{"compound": "a-SiO₂ surface, OH coverage 4.1 nm⁻²", "system": "etch step (*O)3Si(OH) + HF(g) → (*O)3SiF + H2O(g) (HF replacing OH), at a site where one Si atom starts bonded to O at 1.60, O at 1.63, O at 1.64, O at 1.64 Å, 1.45 nm² cell", "method": "ωB97M-V//r²SCAN+rVV10 with a CCSD(T) cluster correction", "remark": "not checked against measurements; one patch of a glass that a learned potential made; one site of one small amorphous model; the surface is metastable, as it has a lower form", "ΔE_ads before reaction (negative if bound) [eV]": -0.47, "reaction energy at infinite separation of both reactants and products [eV]": -0.23, "ΔE from separated reactants to adsorbed products, prior to desorption [eV]": -0.53, "reaction energy of the product desorption step [eV]": 0.30}
{"compound": "Si(001)-(2×1)-H surface with SB steps (rebonded)", "system": "reaction BH3(g) + H* → BH2* + H2(g) (exchange with a surface group; the two bonds swap partners) at a surface Si atom that is rebonded to a step, 4.73 nm² cell", "method": "rev-vdW-DF2//r²SCAN+rVV10", "remark": "not checked against measurements", "adsorption energy of the reactant before it reacts (negative values mean binding) [eV]": -0.80}